When H at an interstitial site neighboring Mg replacing Si (H_i–Mg_Si) in α-quartz SiO2 in P3221 (charge -1, C1 symmetry, local vibrational mode: the highest of 3, mainly a stretch of O-H) is calculated with HSE06 at r²SCAN's lattice, the harmonic mode frequency ω (72-site supercell, Brillouin zone sampled at one point) is 3680 1/cm. When C replacing O (C_O) in bixbyite In2O3 in Ia-3 (charge +2, C1 symmetry, local vibrational mode: the highest of 3, mainly a stretch of O-C) is calculated with HSE06 at r²SCAN's lattice (remark: its lab check passed, but had no case like this), the harmonic vibrational frequency is 1498 1/cm. When the band of the Si-H stretch of SiH bonded to three Si (3 modes per cell) at the reacting site after the step AsH3(g) → AsH2* + H* (at two bonded surface atoms (bare Si and bare Si)) on H-terminated Si(110) (apart from the reaction site) (1.3 nm² surface cell) is calculated with DFT (PBEsol) (remark: the product may have lower forms), the harmonic freq. (intensity-weighted avg.) is 2085 1/cm. We ran PBEsol at r²SCAN's lattice on Si replacing As neighboring S replacing As (Si_As–S_As) in zinc-blende GaAs in F-43m (charge 0, Cs symmetry, local vibrational mode: the 3rd highest of 3, mainly a stretch of Ga-Si) and found that its harmonic mode frequency ω (64-site supercell, Brillouin zone sampled at one point) is 374 1/cm.